Computed values

1. unsupported (001) nanosheet comprising 6 cationic layers of antipolar Pbca-Hf0.5Zr0.5O2, indexing cell: 10.0 × 5.2 × 5.1 Å, cation order: alternating Hf/Zr planes, HF coverage: 2 per 53 Å² cell on each face: r2SCAN on r2SCAN+rVV10 geometries (remark: not checked against measurements) surface energy γ (mean of both faces, relative to the crystal and free HF at 0 K) 0.1 J/m^2, E_form from bulk monoclinic P21/c and free molecular HF at 0 K 76.6 meV per cation, energy of the parent bulk crystal relative to the bulk monoclinic (P21/c) phase 41.3 meV per cation
2. a shorted capacitor of tetragonal (P4mm) PbTiO3 (001) between Rh(001) electrodes, 16 cation planes thick, ending in TiO2 below and PbO above, fcc Rh strained to fit the film, abrupt single-domain model, polarized toward the top interface: spin-polarized r2SCAN+rVV10 on geometries relaxed without spin (remark: the same calculation in HSE06 missed its lab check) electron Schottky barrier height with polarization pointing away from the interface 0.91 eV, conduction-band offset from the electrode Fermi level (P toward the interface) 0.90 eV, E_F − E_V at the interface that the polarisation points away from 1.13 eV, hole SBH at the interface on the head side of the polarization vector 1.14 eV
3. single W adatom on Mo(110) with 0.25 ML Cr substituted into the top layer: r2SCAN+rVV10 (remark: this method missed its lab check on metal adatoms; the added element's arrangement is assumed) E_ads (vs. isolated atom, negative = bound) -6.553 eV
4. amorphous In-Ga mixed oxide with a molar In-to-Ga ratio of 1:2, O atom (neighbours Ga at 1.83 Å (which has 4 O), Ga at 1.84 Å (4 O), In at 2.16 Å (4 O); 3.11 Å from the defect) at an O vacancy holding one H (charge 0; as H on metal; the missing O was bonded to 1 In and 2 Ga; nearest metals Ga at 1.7 Å, In at 2.1 Å, Ga at 2.4 Å, In at 3.0 Å and Ga at 3.6 Å): LAK on r2SCAN geometries (remark: not checked against measurements; a learned potential made the glass; it may ionize in a larger cell; this form is never the stable one in HSE06) ¹⁷O isotropic hyperfine coupling constant -55.8 MHz, ¹⁷O hyperfine coupling A_xx (smallest-magnitude principal value) -49.1 MHz, intermediate-magnitude principal component of the oxygen-17 hyperfine interaction -49.3 MHz, largest-magnitude principal component of the oxygen-17 hyperfine interaction -68.9 MHz